DFT results

With PBE+D3(BJ), we obtain for a free-standing 2D crystal of TiPbCl₆ (R3) (1 layer) (remark: doubtful) an electron affinity of 5.53 eV.